1. CsI$_{2}$F (P4/mmm): r2SCAN+rVV10 field gradient Vzz at I 129.95 10²¹ V/m², asymmetry η of the gradient at I 0.00, frequency of ¹²⁷I's highest NQR line 648.5 MHz
2. Te$_{3}$I$_{4}$Br$_{4}$ (C2/m): DFT-r2SCAN field gradient Vzz at I 90.29 10²¹ V/m², asymmetry η of the gradient at I 0.13, frequency of ¹²⁷I's highest NQR line 449.1 MHz
3. cubic perovskite cesium tin triiodide: DFT-r2SCAN field gradient Vzz at I 39.52 10²¹ V/m², asymmetry η of the gradient at I 0.00, frequency of ¹²⁷I's highest NQR line 197.2 MHz
4. AsIO$_{4}$ (C2/c): r2SCAN+D4 field gradient Vzz at I -211.59 10²¹ V/m², asymmetry η of the gradient at I 0.02, frequency of ¹²⁷I's highest NQR line 1055.9 MHz
5. XeICl (P2$_{1}$/c): r2SCAN+rVV10 field gradient Vzz at I 186.01 10²¹ V/m², asymmetry η of the gradient at I 0.07, frequency of ¹²⁷I's highest NQR line 927.3 MHz
6. SbIO2F4 (P-1): r2SCAN+D4 field gradient Vzz at I -191.42 10²¹ V/m², asymmetry η of the gradient at I 0.26, frequency of ¹²⁷I's highest NQR line 942.6 MHz
7. Ga2ICl7 (C2): DFT-r2SCAN field gradient Vzz at I 206.65 10²¹ V/m², asymmetry η of the gradient at I 0.00, frequency of ¹²⁷I's highest NQR line 1031.3 MHz
8. TaI$_{2}$ClF$_{6}$ (Cc): DFT-r2SCAN field gradient Vzz at I 163.47 10²¹ V/m², asymmetry η of the gradient at I 0.18, frequency of ¹²⁷I's highest NQR line 810.8 MHz
9. hexagonal lithium iodate: r2SCAN+D4 field gradient Vzz at I -55.01 10²¹ V/m², asymmetry η of the gradient at I 0.00, frequency of ¹²⁷I's highest NQR line 274.5 MHz
10. AuI2Cl (P-421m): r2SCAN+rVV10 field gradient Vzz at I 101.50 10²¹ V/m², asymmetry η of the gradient at I 0.35, frequency of ¹²⁷I's highest NQR line 494.8 MHz
11. CuAlI$_{4}$ (I$\bar{4}$): r2SCAN+rVV10 field gradient Vzz at I 41.47 10²¹ V/m², asymmetry η of the gradient at I 0.74, frequency of ¹²⁷I's highest NQR line 190.6 MHz
12. ditellurium iodide (Pbam): r2SCAN+D4 field gradient Vzz at I -34.83 10²¹ V/m², asymmetry η of the gradient at I 0.40, frequency of ¹²⁷I's highest NQR line 168.9 MHz